DFT results

r2SCANh gives Cu8Ga7OsO16 [P1] a volume of 11.6 Å³/atom.
DFT (r2SCAN) predicts that MnCo7 [P-6m2] has a largest atomic moment of 3.32 μB, a magnetisation of 2.07 T, a size of the spin polarisation at Fermi level of 68 % and a lead of parallel spins over the best other order of 28 meV per magnetic atom.
DFT (r2SCAN) predicts that the (221) facet of LaNi₄Pt [Cmmm] has a work function of 3.70 eV.
r2SCAN+rVV10 gives a neutral Ga vacancy in AgMgGaSe₃ [Cm] (Ga-rich) a formation energy of 3.48 eV.
r2SCAN+U predicts that CaLaGaMoO₆ [Pc] has a density of 6.10 g/cm³ and an energy above competing phases of 22 meV/atom.
G0W0@r2SCAN (with r2SCAN's spin-orbit coupling added) predicts that Ba₂TiS₄ [Pnma] has a calculated least direct gap by G0W0 with spin-orbit coupling of 3.55 eV and a calculated excess of the least direct gap over the band gap by G0W0 with spin-orbit coupling of 0.00 eV.
DFT (r2SCAN) predicts that Na₂Y₂(PO₄)₂(SO₄) [Cc] has a density of 3.06 g/cm³, an energy above competing phases of 77 meV/atom and a cohesive energy of 5.59 eV/atom.
DFT (r2SCAN) predicts that BiCuTe₂ [Pnma] has a formation energy of -0.16 eV/atom. In the lab, BiCuTe2 (phase not stated) shows a formation enthalpy of -61.3 kJ/mol, or -0.159 eV/atom (298 K, EMF).
HSE06, as a correction to r2SCAN+rVV10 gives the (100) facet of ZrNbO₄F [P222₁] an ionisation energy by HSE06 of 9.19 eV and an electron affinity by HSE06 of 4.50 eV.
DFT (r2SCAN) predicts that MoN₂ [P6̄m2] has a volume of 9.4 Å³/atom.
hybrid DFT (HSE06) predicts that Sr16Sc7GaW8O48 [P-1] has a magnetic moment of 0.00 μB/atom.
LDA against the same mixture relaxed again predicts that Ta₄MoC₄ [I4/m] (compare: mixture) has an energy in LDA above the mixture of its competing phases of -8 meV per atom.
DFT (r2SCAN) predicts that Pd₂Pt [P3̄m1] has a magnetic moment of 0.40 μB/atom.
DFT (r2SCAN) predicts that the (010) facet of TiGaGe [Cmcm] has an adsorption energy of whole H2 in r2SCAN of -0.31 eV.
hybrid DFT (HSE06) gives Li₂SnSiS₄ [I4̄2m] a calculated least direct gap of 2.61 eV, a calculated band gap with spin-orbit coupling of 2.36 eV, a density of 3.03 g/cm³ and an energy above competing phases of 31 meV/atom.
r2SCAN+rVV10 gives BaSn₂S₃ [P2₁/m] a magnetic moment of 0.00 μB/atom.